First-principles data

Formula & Functional & Magnetic moment [μB/atom] \\
\hline
magnesite (MgCO₃) & DFT-r2SCAN & 0.00 \\